When Si(As) in orthorhombic Nb₄AsP₃ in Pmm2 (1 of 4 replaced) is calculated with PBE, the density of states N(E) averaged over approximately EF ± 0.4 eV is 0.328 states/eV per atom.